DFT results

Formula, Space group, System, Functional, Result
Ca3MnCuO5, Imm2, -, DFT-PBEsol, N(E) within ~0.4 eV of EF 0.183 states/eV per atom; spin polarization ratio near the Fermi energy -19.80 %; G_VRH 68.27 GPa; Hill-averaged Young's modulus 172.3 GPa; Γ-point frequency of the computational cell's topmost phonon branch 661.4 cm⁻¹; largest local magnetic moment (spin contribution) 2.769 Bohr magnetons
silver tin gallium fluoride AgSnGaF₆, P312, -2% (112̄0) biaxial strain, DFT-PBEsol, cell volume per atom 15.0 Å3/atom
Ru₅Pb₃ intermetallic, Cmmm, -, DFT (LDA), net spin moment 0.10 Bohr magnetons per atom
Sr2Ga2Al2TeS7, Cm, -, DFT-HSE06, computed band gap 3.79 eV
Nb4AsP3, Pmm2, -3% biaxial strain in the (001) plane, DFT-HSE06, computed band gap 0.00 eV
potassium calcium magnesium telluride K₂CaMg₂Te₄, C2/m, -, DFT-r2SCAN, formation energy -1.36 eV atom⁻¹
rubidium lithium magnesium selenide RbLiMgSe₂, I4̄m2, -, QSGW, computed Eg^dir 4.921 eV
Hf3NbRu2Zn2, I4mm, -, DFT-PBEsol, cell volume per atom 16.6 Å3/atom